- tetragonal MgCu2SnSe4 (P-42m, No. 111): PBEsol elastic constant C44 27.23 GPa, Poisson's ratio (Hill average) 0.350
- rhombohedral ordered Sn0.6Si0.1Ge0.3 (R3m, No. 160): PET-OMAD-S (machine-learned potential) elastic constant C44 18.43 GPa, highest zone-centre vibration of the computed cell 348.7 cm⁻¹, energy of mixing from Sn3Ge2 and Sn3Si2 in the R3m structure -0.374 meV/atom, Poisson's ratio (Hill average) 0.301, Vickers hardness (empirical estimate) 3.284 GPa, longitudinal speed of sound in a polycrystal 3.759 km/s
- Ti2Pd2GaSb (I-42d): SevenNet-0 (machine-learned potential) elastic constant C44 15.62 GPa, Poisson's ratio (Hill average) 0.436, longitudinal speed of sound in a polycrystal 4.286 km/s, transverse speed of sound in a polycrystal 1.444 km/s, elastic Debye temperature 183.5 K
- rhombohedral In4BiSb3O8 (R-3m, No. 166): SevenNet-0 (machine-learned potential) elastic constant C44 12.62 GPa, highest zone-centre vibration of the computed cell 526.4 cm⁻¹, Poisson's ratio (Hill average) 0.382, longitudinal speed of sound in a polycrystal 4.415 km/s, transverse speed of sound in a polycrystal 1.931 km/s, elastic Debye temperature 253.5 K
- SnGe5Si2 (I-4): SevenNet-0 (machine-learned potential) elastic constant C44 19.26 GPa, Poisson's ratio (Hill average) 0.351, Vickers hardness (empirical estimate) 2.698 GPa, longitudinal speed of sound in a polycrystal 4.086 km/s, transverse speed of sound in a polycrystal 1.957 km/s, elastic Debye temperature 227.3 K
- rhombohedral Sc4Pt2AuAg (R-3m, No. 166): MACE-MPA-0 (machine-learned potential) elastic constant C44 32.82 GPa, Poisson's ratio (Hill average) 0.342, longitudinal speed of sound in a polycrystal 3.916 km/s, transverse speed of sound in a polycrystal 1.919 km/s, elastic Debye temperature 241.1 K
- rhombohedral MoNi2Si3 (R3m, No. 160): PET-OMat-S (machine-learned potential) elastic constant C44 66.70 GPa, Poisson's ratio (Hill average) 0.355, longitudinal speed of sound in a polycrystal 6.255 km/s, transverse speed of sound in a polycrystal 2.966 km/s, elastic Debye temperature 413.2 K
- tetragonal CoAl3 (P42/mnm, No. 136): EAM (force field) elastic constant C44 82.14 GPa, Poisson's ratio (Hill average) 0.301, longitudinal speed of sound in a polycrystal 8.185 km/s, transverse speed of sound in a polycrystal 4.370 km/s, elastic Debye temperature 590.5 K
- Sc6PtSe2 (P-62m): MACE-MPA-0 (machine-learned potential) elastic constant C44 50.30 GPa, Poisson's ratio (Hill average) 0.328, longitudinal speed of sound in a polycrystal 4.660 km/s, transverse speed of sound in a polycrystal 2.359 km/s, elastic Debye temperature 289.2 K
- tetragonal Ni2AgSi (P4/mmm, No. 123): SevenNet-l3i5 (machine-learned potential) elastic constant C44 42.57 GPa, Poisson's ratio (Hill average) 0.313, longitudinal speed of sound in a polycrystal 4.351 km/s, transverse speed of sound in a polycrystal 2.268 km/s, elastic Debye temperature 324.1 K
- InAl8 (I4/mmm): SevenNet-0 (machine-learned potential) elastic constant C44 7.69 GPa, Poisson's ratio (Hill average) 0.443, longitudinal speed of sound in a polycrystal 4.504 km/s, transverse speed of sound in a polycrystal 1.439 km/s, elastic Debye temperature 187.3 K
- tetragonal Nb5Mo4Co (P4/mmm, No. 123): PET-OMat-S (machine-learned potential) elastic constant C44 41.66 GPa, Poisson's ratio (Hill average) 0.370, longitudinal speed of sound in a polycrystal 5.558 km/s, transverse speed of sound in a polycrystal 2.525 km/s, elastic Debye temperature 333.0 K